Calculated properties

1. LaYLu2O6 [Pm], +2% uniaxial strain along [100]: r2SCAN (remark: doubtful: the result may have an error that comes from the set-up or the analysis) distance from Lu to its farthest first-shell neighbor 2.566 Å
2. LuScSi2O7 [C2], at 4 GPa: r2SCAN distance from Lu to its farthest first-shell neighbor 2.317 Å, volumetric change -2.404 %
3. orthorhombic Al$_{2}$LuLaO$_{6}$ [Pmma, no. 51], (010)-plane biaxial strain: -3.6%: PBE distance from Lu to its farthest first-shell neighbor 2.311 Å, (010) out-of-plane strain 2.065 %
4. LuYO3 [P3m1]: PBEsol (remark: doubtful) distance from Lu to its farthest first-shell neighbor 2.215 Å
5. Lu2TaNbO8 [P2], -1.5% uniaxial strain along [100]: PBE distance from Lu to its farthest first-shell neighbor 2.594 Å, mean transverse normal strain 0.613 %
6. orthorhombic CoRhLu$_{2}$C$_{2}$ [Pmmm, no. 47]: PBEsol distance from Lu to its farthest first-shell neighbor 2.457 Å
7. perovskite lanthanum lutetium oxide, +3% uniaxial deformation along [010]: PBE distance from Lu to its farthest first-shell neighbor 2.289 Å, mean transverse normal strain -0.769 %
8. M'-lutetium tantalate [P2/c, no. 13], +2% uniaxial deformation along [010]: PBEsol distance from Lu to its farthest first-shell neighbor 2.606 Å, mean transverse normal strain -0.347 %